Computed values

Within PBEsol with spin-orbit coupling, a single NbOCl2 sheet adopting the NbOI2 crystal structure (under +1% biaxial strain, relaxed from a polar initial structure) (remark: not checked against measurements) is found to have a computed band gap of 0.86 eV. (Sr, Ge)-codoped w-GaN with Sr on 8.33% and Ge on 8.33% of cation sites (stress-free, Ga40Sr4Ge4N48 SQS supercell, one configuration) was studied in DFT-PBEsol (remark: the same calculation in HSE06 missed its lab check), where its computed band gap (counting any defect levels) equals 1.05 eV. wurtzite Al0.67Sc0.33N with Be on 8.33% of the cation sites and O on 8.33% of the anion sites (stress-free, Al28Sc16Be4N44O4 SQS supercell, one configuration) was studied in DFT-HSE06 (remark: this method missed its lab check), where its computed band gap (counting any defect levels) equals 4.23 eV. Within HSE06 on r2SCAN+rVV10 geometries, monolayer MoSe2 on a polar monolayer of α-In2Se3-type In2S3 (2×2 on √3×√3 cells, rotated by 30°, the polar layer strained to fit, the polar layer's dipole away from MoSe2, which lies on its sixfold side) (remark: not checked against measurements) is found to have a computed band gap of 0.34 eV.